{"formula": "hydrogen interstitial in melt-quenched amorphous InGaZnO4 (3 K/ps)", "case": "EF at CBM, ½H2 as reference state, 168-atom structure no. 1", "xc": "HSE06", "remark": "a learned potential made the glass; not checked against measurements", "site-minimum formation energy, charge +1 [eV]": -1.07, "minimum formation energy across sites in the -1 charge state, excluding non-hydride configurations at -1 [eV]": 0.90}